Computed values

LiGaSe<sub>2</sub> (lithium selenogallate) (No. 31); PET-OMat-S+D3(BJ) (machine-learned potential); energy relative to the I-42d ordering: 77.61 meV/atom
In<sub>3</sub>Al<sub>4</sub>NAs<sub>6</sub> (No. 160); PET-OMAD-S+D3(BJ) (machine-learned potential); volume per atom: 22.5 Å3/atom